{"formula": "CuPt-ordered In2AsSb", "xc": "r²SCAN", "remark": "doubtful", "electronic DOS in a window of about ±0.4 eV centered on the Fermi energy [states/eV per atom]": 0.028}
{"formula": "HfZr5N6", "sg": "C2/m", "case": "neutral Zr vacancy defect (Vac_Zr) (site 2 of 3), 24-site supercell", "xc": "r²SCAN+D3(BJ)", "electronic DOS in a window of about ±0.4 eV centered on the Fermi energy [states/eV per atom]": 0.246}
{"formula": "Hf2ZrSe3Te3", "sg": "P3m1", "xc": "PBE+D3(BJ)", "electronic DOS in a window of about ±0.4 eV centered on the Fermi energy [states/eV per atom]": 0.225}
{"formula": "YSc5N6", "sg": "P-3m1", "case": "neutral Sc vacancy defect (Vac_Sc) (site 2 of 3), 36-site supercell", "xc": "GGA-PBE", "remark": "doubtful", "electronic DOS in a window of about ±0.4 eV centered on the Fermi energy [states/eV per atom]": 0.287}
{"formula": "Mn3SeTe2", "sg": "P-3m1", "case": "neutral Mn vacancy defect (Vac_Mn) (next to 3 Se and 3 Te), 24-site supercell", "xc": "LDA", "electronic DOS in a window of about ±0.4 eV centered on the Fermi energy [states/eV per atom]": 0.825, "spin polarization near the Fermi level [%]": -37.77, "total spin magnetic moment of the cell [μ_B]": 44.37, "maximum site-projected spin moment [μ_B]": 3.812}
{"formula": "ScTaAlGaSi2", "sg": "C2", "xc": "GGA-PBEsol", "electronic DOS in a window of about ±0.4 eV centered on the Fermi energy [states/eV per atom]": 0.642}
{"formula": "Ta4NbC5", "sg": "R-3m", "xc": "SCAN", "electronic DOS in a window of about ±0.4 eV centered on the Fermi energy [states/eV per atom]": 0.323}
{"formula": "AgGa2", "sg": "P4/mmm", "case": "neutral H interstitial (H_i), 24-site supercell", "xc": "GGA-PBE", "electronic DOS in a window of about ±0.4 eV centered on the Fermi energy [states/eV per atom]": 0.312}